Calculated properties

Experiment gives unstrained CdSe (cadmoselite, P63mc) a density of 5.6738 g/cm³ (X-ray density). Experiment gives unstrained CdSe (wurtzite, P63mc) a = 4.299, c = 7.011 Å. wurtzite cadmium selenide (P6<sub>3</sub>mc) (biaxial ε<sub>∥</sub> = +0.8%, (0001) plane) was studied in DFT (PBEsol), where its length of lattice vector a equals 4.343 Å, its unit-cell edge length c equals 6.979 Å, its ρ<sub>calc</sub> equals 5.577 g cm⁻³, its mean distance to the closest neighbouring atom equals 2.645 Å, its minimum first-shell distance around Se equals 2.645 Å and its largest Se–ligand distance in the first coordination shell equals 2.646 Å.

Within r2SCAN meta-GGA, ZrTa<sub>4</sub>C<sub>5</sub> (R-3m) (+2.4% axial strain in the [0001] direction) is found to have a length of lattice vector a of 3.170 Å, a unit-cell edge length c of 40.04 Å, a ρ<sub>calc</sub> of 12.51 g cm⁻³, a mean distance to the closest neighbouring atom of 2.250 Å, a minimum first-shell distance around Ta of 2.231 Å and a largest Ta–ligand distance in the first coordination shell of 2.259 Å.

ordered NbAs<sub>0.5</sub>P<sub>0.5</sub> (Pc) (-0.5% axial strain in the [100] direction) was studied in r2SCAN meta-GGA, where its length of lattice vector a equals 4.784 Å, its b lattice parameter equals 4.807 Å, its unit-cell edge length c equals 6.283 Å, its ρ<sub>calc</sub> equals 7.250 g cm⁻³, its mean distance to the closest neighbouring atom equals 2.560 Å and its minimum first-shell distance around As equals 2.571 Å.

Within DFT (PBEsol), Ge3Si3N8 (P-6) (-1% uniaxial strain along [0001]) is found to have a length of lattice vector a of 7.851 Å, a unit-cell edge length c of 2.965 Å, a ρ<sub>calc</sub> of 4.346 g cm⁻³, a mean distance to the closest neighbouring atom of 1.763 Å, a minimum first-shell distance around N of 1.736 Å and a largest N–ligand distance in the first coordination shell of 1.855 Å.

Within DFT (PBEsol), TlIn<sub>3</sub>N<sub>4</sub> (P3m1) is found to have a length of lattice vector a of 3.569 Å, a unit-cell edge length c of 11.57 Å, a ρ<sub>calc</sub> of 7.869 g cm⁻³ and a mean distance to the closest neighbouring atom of 2.170 Å.

When CuInSe2 (I-42d) is measured, a = 5.773, c = 11.55 Å and the density is 5.77 g/cm³ (chalcopyrite). chalcopyrite copper indium diselenide was studied in r2SCAN meta-GGA, where its length of lattice vector a equals 5.804 Å, its unit-cell edge length c equals 11.67 Å, its ρ<sub>calc</sub> equals 5.681 g cm⁻³ and its mean distance to the closest neighbouring atom equals 2.472 Å.

Na<sub>4</sub>CuPdF<sub>8</sub> (P-1) (biaxial ε<sub>∥</sub> = +0.8%, (100) plane) was studied in r2SCAN meta-GGA, where its length of lattice vector a equals 3.263 Å, its b lattice parameter equals 5.794 Å, its unit-cell edge length c equals 9.368 Å, its ρ<sub>calc</sub> equals 3.893 g cm⁻³, its mean distance to the closest neighbouring atom equals 2.033 Å and its minimum first-shell distance around Na equals 2.240 Å.

In experiments on LiAlO2 (R-3m), a = 2.801, c = 14.214 Å (α, NaHF2 type) and the density is 3.401 g/cm³ (α). Within DFT (PBEsol), layered alpha-lithium aluminum oxide is found to have a length of lattice vector a of 2.803 Å, a unit-cell edge length c of 14.19 Å, a ρ<sub>calc</sub> of 3.401 g cm⁻³ and a mean distance to the closest neighbouring atom of 1.962 Å.